First-principles data

TiNbMoCo [F-43m] was studied in PBEsol, where its N(E) within ~0.4 eV of EF equals 0.731 states/eV per atom.
YGaCu₂O₄ [Imm2, orthorhombic] was studied in PBEsol, where its calculated band-gap energy equals 1.2 eV.
The point defect V_I⁰ in a sheet of cadmium iodide (36-site supercell) was studied in r²SCAN, where its work function φ equals 3.7 eV.
Within GFN1-xTB (tight binding), the point defect V_Se⁰ (site 2 of 7) in TaW₃SSe₇ [Pm, monoclinic] (24-site supercell) is found to have a N(E) within ~0.4 eV of EF of 0.154 states/eV per atom.
Ta₄RhCo [P4/mcc, tetragonal] was studied in r²SCAN, where its a-axis lattice constant equals 6.181 Å, its lattice constant c equals 5.070 Å, its ρ_calc equals 15.19 g/cc, its mean nearest-neighbour distance equals 2.570 Å and its shortest interatomic contact equals 2.535 Å.
Se substituting for Br in Y2O2BrI [P4mm] (1 in 4) was studied in LDA (remark: doubtful: differences from other cells or methods may come from unequal k-meshes, smearings or other settings), where its maximum local spin moment equals 0.413 Bohr magnetons.
Within rev-vdW-DF2, the point defect Ta_Pd in L12 FePd₃ [Pm3̄m, cubic] (1 out of 24) (remark: doubtful: the average over energy may be far from the value at the Fermi level itself, and can even change the other way) is found to have a N(E) within ~0.4 eV of EF of 1.015 states/eV per atom and a spin polarization P close to the Fermi level of -55.31 %.
Within EAM (force field), Mg₂PdAu₆(010) surface [C2/m, monoclinic] (d_slab = 7.9 Å) is found to have a surface energy of 0.9 J/m2.
The (110) surface of Sc2PdAg [P4/mmm] (11.7 Å film) was studied in vdW-DF3-opt2 (remark: doubtful: the k-mesh, or the interpolation on it, may be too coarse), where its N(E) within ~0.2 eV of EF equals 0.871 states/eV per atom.
Within HSE06, Pt₃Cu₄(112̄0) surface [R3m, rhombohedral] (d_slab = 4.0 Å) (remark: doubtful: it includes the strain energy of another functional's geometry) is found to have a surface energy of 1.9 J/m2.
Within r²SCAN, Ge₇SbSi₁₆ [C2/m, monoclinic] (closely spaced impurity pair) is found to have a pair binding energy (negative = bound) of 0.229 eV.
CoNi₃ [R3̄m, rhombohedral] was studied in EAM (force field), where its frequency of the lowest Γ-point optical mode (negative values denote imaginary frequencies) equals 99.80 1/cm.
The point defect Vac_Cu⁰ in NbVCu₂Ge₄ [P4mm, tetragonal] (pure-element reservoirs, 32-atom supercell) was studied in HSE06 (remark: doubtful: it includes the strain energy of another functional's geometry), where its formation energy equals 0.8 eV.
Within MS1, Co₂CuAl₃ [P4/mmm, tetragonal] (remark: doubtful: the cells may be in different spin or electronic states, so their differences needn't come from the stated change) is found to have a N(E) within ~0.2 eV of EF of 0.352 states/eV per atom.
AuSb [Fm-3m] was studied in BEEF-vdW, where its N(E) within ~0.2 eV of EF equals 0.518 states/eV per atom and its ⟨vF⟩ equals 12.02 10⁵ m/s.
MnPdP(100) surface [P4/nmm, tetragonal] (d_slab = 9.1 Å) was studied in PBEsol+DMFT, where its largest long-lived d-shell local moment in the paramagnetic state equals 3.526 Bohr magnetons and its largest instantaneous d-electron local moment equals 3.678 Bohr magnetons.
Within HSE06, BaCeN₂ [P6₃/mmc, hexagonal] is found to have a calculated widest band gap in the vicinity of the Fermi level of 1.455 eV and a calculated E_gap (HOMO-LUMO) of 1.455 eV.
Zr₃Au₂In(101) surface [P4/mmm, tetragonal] (d_slab = 12.0 Å) was studied in r²SCAN, where its mean nearest-neighbour distance equals 2.930 Å, its vertical distance between the film's topmost and bottommost nuclei equals 11.08 Å and its shortest interatomic contact equals 2.850 Å.
Within PBEsol, Y₂PdAuAl₄(010) surface [Amm2, orthorhombic] (d_slab = 4.3 Å) is found to have a N(E) within ~0.2 eV of EF of 0.750 states/eV per atom.
Al₂GaB₃N₆(101̄0) surface [P31m, trigonal] (d_slab = 12.8 Å) was studied in r²SCAN, where its ionisation energy equals 5.1 eV.
A two-dimensional (2D) nanosheet of zirconium monochloride [P3̄m1, trigonal] (layer count 3) was studied in r2SCAN+D3(BJ), where its mean nearest-neighbour distance equals 2.632 Å, its out-of-plane distance between the outermost atoms equals 24.45 Å and its average layer-to-layer distance equals 9.177 Å.
The point defect Sb_Ge in Cu₉Al₂Ge [P4/mmm, tetragonal] (1 out of 4) was studied in r2SCAN+rVV10, where its ΔE_sub equals 0.6 eV.
Within PBEsol, HfTi₃Zr₄O₄ [P3m1, trigonal] is found to have a N(E) within ~0.4 eV of EF of 0.437 states/eV per atom, an arithmetic mean of the Voigt and Reuss shear moduli of 92.71 GPa, a Young's modulus (Voigt–Reuss–Hill average) of 237.2 GPa, a C11 of 312.6 GPa, a C12 of 91.25 GPa and a C13 of 123.2 GPa.
The point defect V_Ag⁰ in YAgSeTe [Cmm2, orthorhombic] (pure-element reservoirs, 32-atom supercell) was studied in MACE-MPA-0+D3(BJ) (machine-learned potential), where its formation energy equals 0.5 eV.
Within r²SCAN, a neutral Au vacancy in RbKAuSb [Ama2] (32-atom cell) is found to have an average outward movement of the atoms coordinating the defect site of -0.007 Å and a maximum atomic displacement in the host lattice of 0.056 Å.
Within r2SCAN+rVV10, Sn substituting for In (site 2 of 8) in In8N5As3 [P3m1] (1 in 24) is found to have a N(E) within ~0.4 eV of EF of 0.102 states/eV per atom.
Within HSE06, H substituting for O in tetragonal zircon BiVO4 [I41/amd] (1 in 24) is found to have a calculated widest band gap in the vicinity of the Fermi level of 2.429 eV, a calculated E_gap (HOMO-LUMO) of 2.429 eV, a net spin magnetisation per cell of 1 Bohr magnetons and a maximum local spin moment of 0.723 Bohr magnetons.
The point defect V_Mg⁰ in MgCd₃S₂Se₂ [R3m, rhombohedral] (pure-element reservoirs, 32-atom supercell) was studied in PBEsol, where its formation energy equals 5.3 eV.
Within r2SCAN+SOC, CuInSn(101) surface [P4₂/mmc, tetragonal] (d_slab = 10.9 Å) is found to have a work function φ of 4.3 eV.
Within r²SCAN, the (110) surface of IrCoCuAl [F-43m] (8.2 Å film) is found to have a N(E) within ~0.2 eV of EF of 0.563 states/eV per atom, a spin polarization P close to the Fermi level of -23.70 % and a maximum local spin moment of 2.003 Bohr magnetons.
InAl₅Sb₆ [Pm, monoclinic] was studied in HSE03, where its calculated widest band gap in the vicinity of the Fermi level equals 1.510 eV and its calculated E_gap (HOMO-LUMO) equals 1.510 eV.
Within r²SCAN, the (110) surface of MnFeCoPd [P4mm] (7.7 Å film) is found to have a net spin moment of 2.3 μ_B/atom.